First-principles data

- tetragonal AgBi2Pd9 (P4/mmm): r²SCAN g(EF) 0.54 per eV per atom
- Rh5Ga3 (Cmmm): r²SCAN g(EF) 0.55 per eV per atom
- hexagonal Ca2GeMg2Si (P-6m2): r²SCAN g(EF) 0.10 per eV per atom
- orthorhombic Hf5In6Zr (Cmmm): r²SCAN g(EF) 0.55 per eV per atom
- cubic HgY (Pm-3m): r²SCAN g(EF) 0.67 per eV per atom
- orthorhombic Ag4Al5Ca2 (Fmmm): r²SCAN g(EF) 0.26 per eV per atom
- tetragonal SbY3 (P42/n): r2SCAN+rVV10 g(EF) 0.74 per eV per atom
- IrPd2Al3 (P4/mmm): r²SCAN g(EF) 0.24 per eV per atom
- NiRh4ZnGa2 (P4/mmm): r²SCAN g(EF) 0.36 per eV per atom
- rhombohedral Co9HfMg2 (R-3m): r²SCAN g(EF) 0.89 per eV per atom
- orthorhombic Mg8Sr3Zn3 (Immm): r²SCAN g(EF) 0.51 per eV per atom
- hexagonal AsSc2Se (P63/mmc): r²SCAN g(EF) 0.53 per eV per atom
- triclinic PtRh3Sn (P-1): r²SCAN g(EF) 0.95 per eV per atom
- monoclinic CuNaPuSe2Te (P21/m): r2SCAN+rVV10 g(EF) 0.44 per eV per atom
- CaCr4O8 (R-3m): r2SCAN+U g(EF) 0.32 per eV per atom
- tetragonal BaCuP2Pd (I-4m2): r²SCAN g(EF) 0.27 per eV per atom